Simulation summary

- Zr on Al's site near the interface of amorphous ZrO2 on amorphous Al2O3, 1.0 Å into the amorphous Al2O3 from interface 1, at a site bonded to 5 O: TASK (remark: one site in one model; a metastable level in HSE06; not converged with the cell's size; the same calculation in HSE06 missed its lab check) 0/-1 trap level above the valence band edge of amorphous ZrO2 4.13 eV